Computed values

DD-PBE0 on HSE06 geometries gives nitrogen-site silicon in α-GaN (charge 0, spin 1/2, about C1 symmetry, nucleus: Ga with 3 N at 1.91 to 1.93 Å and 1 Si at 2.31 Å, 2.31 Å from the atom with the most spin) a ⁶⁹Ga quadrupolar coupling constant CQ of 31.0 MHz and a net spin within the atom's Voronoi cell of 0.156 electrons.